Simulation summary

| Compound | System | Functional | Remark | Result |
|---|---|---|---|---|
| β-Si3N4(0001) with 6.0 NH2 and 6.0 NH per nm² | band of the scissor of NH2 bonded to Hf and Si (3 modes per cell) at the reacting site after the step N-HfCl3* + N2H4 → N-HfCl2(NHNH2)* + HCl (earlier: HfCl4 binds at N-H and loses Cl as HCl), 1.5 nm² cell | rev-vdW-DF2 | not checked against measurements; the product may have lower forms | IR intensity per cell with the field normal to the surface 35 km/mol |
| α-cristobalite SiO2(101) with 4.9 single silanols per nm² | band of the symmetric Al-C stretch of CH3 bonded to Al (the lower in wavenumber of 2 such; one mode per cell) at the reacting site after the step O-SiMe3* + Al2Me6 → O-Al2Me5* + SiMe4 (earlier: SiMe3(NMe2) binds at O-H and loses NMe2 as HNMe2), 1.6 nm² cell | PBEsol | not checked against measurements; the product may have lower forms; less sure, as it couples to atoms that were held; rough, from few k-points | IR band intensity per simulation cell (sum over both field directions parallel to the surface) 22 km/mol |
| pristine Rh(111) | band of the symmetric C-H stretch of CH3 bonded to Al and Rh (one mode per cell) at the reacting site after the step AlMe3 → AlMe2* + Me*, supercell cross-section 1.0 nm² | r²SCAN+rVV10 | not checked against measurements; the product may have lower forms | IR intensity per cell with the field normal to the surface 4.3 km/mol |
| surface-hydroxylated α-Al$_2$O$_3$(0001) with bridge-bonded OH at an areal density of 15.3 nm⁻² | band of the antisymmetric Al-C stretch of CH3 bonded to Al (the lower in wavenumber of 2 such; 2 modes per cell) at the reacting site after the step O-SiMe3* + Al2Me6 → O-Al2Me5* + SiMe4 (earlier: SiMe3(NMe2) binds at O-H and loses NMe2 as HNMe2), supercell cross-section 1.4 nm² | rev-vdW-DF2 | not checked against measurements; the product may have lower forms; less sure, as it couples to atoms that were held | IR intensity per cell with the field normal to the surface 18 km/mol |
| a-HfO$_2$ (6.7 OH/nm²) | band of the bend of OH bonded to two Hf (mixed with the antisymmetric Hf-O stretch of O bonded to two Hf; the 2nd highest in wavenumber of 4 such; 2 modes per cell) at the reacting site after the step O-H* + HfCl4 → O-HfCl3* + HCl, supercell cross-section 1.2 nm² | r²SCAN+rVV10 | not checked against measurements; one small patch, and a learned potential made the glass; the product may have lower forms | IR intensity per cell with the field normal to the surface 62 km/mol |
| bare Al(111) | band of the rock of CH3 bonded to N (the highest in wavenumber of 3 such; one mode per cell) at the reacting site before the step SiMe3* → SiMe2* + Me* (earlier: SiMe3(NMe2) dissociates at its bond to NMe2), 1.1 nm² cell | PBEsol | not checked against measurements | IR intensity per cell with the field normal to the surface 1.3 km/mol |
| bare Co(0001) | band of the twist of CH2 bonded to C and S (mixed with the rock of CH3 bonded to C; the higher in wavenumber of 2 such; one mode per cell) at the reacting site after the step EtSH → SEt* + H* (EtSH dissociates at a bond to H), 0.8 nm² cell | r²SCAN+rVV10 | not checked against measurements; the product may have lower forms | IR intensity per cell with the field normal to the surface 0.0 km/mol |
| otherwise hydrogen-saturated 2×1 silicon (001) surface | band of the bend of GeH bonded to Ge and two Si (2 modes per cell) at the reacting site before the step Br* + H* → HBr(g) (at the two atoms of one dimer (Ge-Br and Ge-H)), supercell cross-section 2.4 nm² | r²SCAN+rVV10 | not checked against measurements | IR intensity per cell with the field normal to the surface 0.1 km/mol |
| ruthenium(0001) carrying a quarter monolayer of oxygen in hcp hollows, (2×2) | band of the umbrella of CH3 bonded to Ru (one mode per cell) at the reacting site after the step Pt(MeCp)Me3 → Pt(MeCp)Me2* + Me*, supercell cross-section 1.0 nm² | r²SCAN+rVV10 | not checked against measurements; the product may have lower forms | IR intensity per cell with the field normal to the surface 0.5 km/mol |
| pristine Mo(110) | band of the bend of SiH bonded to four Mo (2 modes per cell) at the reacting site after the step SiH2* → SiH* + H* (earlier: SiH4 dissociates at its bond to H, then the fragment gives H to the face), supercell cross-section 1.1 nm² | rev-vdW-DF2 | not checked against measurements; the product may have lower forms | IR intensity per cell with the field normal to the surface 0.0 km/mol |
| pristine Ir(111) | band of the rock of CH3 bonded to C (mixed with the wag of CH2 bonded to C and Zn; the 2nd highest in wavenumber of 3 such; one mode per cell) at the reacting site after the step ZnEt2 → ZnEt* + Et*, supercell cross-section 1.0 nm² | PBEsol | not checked against measurements; the product may have lower forms | IR intensity per cell with the field normal to the surface 41 km/mol |
| a-InGaZnO$_4$ (6.9 OH/nm²) | band of the O-H stretch of weakly hydrogen-bonded OH bonded to Ga and W (one mode per cell) at the reacting site after the step O-H* + WF6 → O-WF5* + HF, supercell cross-section 1.2 nm² | PBEsol | not checked against measurements; one small patch, and a learned potential made the glass; the product may have lower forms | IR intensity per cell with the field normal to the surface 19 km/mol |
| bare Cu(111) | band of the N-C stretch of C bonded to two C and N (mixed with the C-C stretch of CH bonded to two C; one mode per cell) at the reacting site after the step aniline → NHPh* + H* (aniline dissociates at a bond to H), 0.9 nm² cell | r²SCAN+rVV10 | not checked against measurements; the product may have lower forms | IR intensity per cell with the field normal to the surface 1.9 km/mol |
| Si0.5Ge0.5(100), with OH on each dimer's Si and H on its Ge, on alternate sides of the row | band of the Mo-O stretch of O bonded to Mo and Si (mixed with the Si-O stretch of O bonded to Mo and Si; one mode per cell) at the reacting site after the step O-H* + MoO2Cl2 → O-MoO2Cl* + HCl, 1.2 nm² cell | PBEsol | not checked against measurements; one random arrangement of the alloy; the product may have lower forms | IR intensity per cell with the field normal to the surface 120 km/mol |
| GaAs(110), with one OH on each top Ga and one H on each top As | band of the symmetric Si-C stretch of CH3 bonded to Si (one mode per cell) at the reacting site after the step O-H* + SiMe3(NMe2) → O-SiMe3* + HNMe2, 1.4 nm² cell | rev-vdW-DF2 | not checked against measurements; the product may have lower forms | IR intensity per cell with the field normal to the surface 0.1 km/mol |
| (2×1)-reconstructed Ge(100) surface with each dimer capped by one SH and one H and all SH on the same side of the row | band of the bend of SH bonded to Ge (the lower in wavenumber of 2 such; one mode per cell) at the reacting site before the step S-H* + HfCl4 → S-HfCl3* + HCl, supercell cross-section 1.3 nm² | r²SCAN+rVV10 | not checked against measurements | IR intensity per cell with the field normal to the surface 0.0 km/mol |